Calculated properties

isolated slab with 8 metal-atom layers built from bulk P42/nmc Hf0.5Zr0.5O2 in the (112) orientation, 1 O replaced (2 Cl for each) per 37 Å² surface cell per side, layer-by-layer Hf/Zr ordering, indices of the 3.6 × 3.6 × 5.2 Å bulk cell by r2SCAN+rVV10 (remark: not checked against measurements; it may have no barrier to the lower form; only metastable) => polar displacement of the cations relative to the anions in the film's middle (in-plane magnitude) 0.024 Å, polar displacement of the cations relative to the anions in the film's middle (out-of-plane magnitude) 0.003 Å
a free-standing (111) film of 3 cation layers cut from non-polar orthorhombic (Pbcn) ZrO2, indexed on a 5.0 × 5.6 × 5.2 Å cell, bare by r2SCAN+rVV10 (remark: not checked against measurements; the Pbcn crystal isn't quite a minimum; it may have no barrier to the lower form; only metastable) => polar displacement of the cations relative to the anions in the film's middle (in-plane magnitude) 0.147 Å, polar displacement of the cations relative to the anions in the film's middle (out-of-plane magnitude) 0.031 Å